| compound | space group | case | theory | remark | result |
|---|---|---|---|---|---|
| SiO2 on Si0.5Ge0.5(001) strained to Si | - | O atom (bonded to 1 H at 1.05 Å and 2 Si at 1.72 to 1.73 Å; bonded to the added H; 4.2 Å into the amorphous SiO2 from the interface) at interstitial H (charge +1; 4.8 Å into the amorphous SiO2 from the interface) in a stack | PBEsol ΔSCF on HSE06 geometries | atoms' shifts narrowly missed their lab check; one small model of the interface; the alloy is an ordered stand-in | core-level O 1s binding-energy shift (relative to the same atom without the defect) 2.91 eV; initial-state part of the O 1s shift (relative to the same atom without the defect) 2.94 eV; final-state (screening) part of the O 1s shift (relative to the same atom without the defect) -0.03 eV |
| hydroxylated anatase TiO2(001), with 4.7 terminal OH per nm² | - | O atom (in C6H15O3Ti; bonded to H and Ti; accepting an H bond from O, donating an H bond to O) of the adsorbed product of the step O-Ti(OiPr)3* + H2O → O-Ti(OH)(OiPr)2* + iPrOH (earlier: Ti(OiPr)4 binds at O-H and loses OiPr as iPrOH), coverage 0.78 per nm² | HSE06 ΔSCF on r2SCAN+rVV10 geometries | not checked against measurements; the real surface's full reconstruction is left out; the product may have lower forms | core-level O 1s binding-energy shift (relative to O bonded to 2 H in gaseous H2O) -3.08 eV |
| HZO | #7 | S substituting for O (S_{O}), polar orthorhombic phase, Hf and Zr in alternate (001) planes, charge +2, on the O site with 2 Hf at 2.04 to 2.13 Å and 1 Zr at 2.17 Å, atom: O with 1 S at 1.70 Å, 1 Hf at 2.09 Å and 1 Zr at 2.23 Å, 1.7 Å from the defect | HSE06 ΔSCF on r2SCAN geometries | such values missed their lab check | core-level O 1s binding-energy shift (relative to the same site in the perfect crystal) 2.54 eV; core-level O 1s binding-energy shift (relative to the mean over O's sites in the perfect crystal) 2.30 eV |
| amorphous indium gallium zinc oxide with an atomic ratio of In:Ga:Zn = 2:2:1 | - | O atom (neighbours Ga at 1.84 Å (which has 4 O), Zn at 1.94 Å (4 O), Ga at 1.97 Å (5 O)), quenched, defect-free, sample ID 2 | r2SCAN ΔSCF | not checked against measurements; a learned potential made the glass | core-level O 1s binding-energy shift (relative to its element's mean in the defect-free film) -0.16 eV |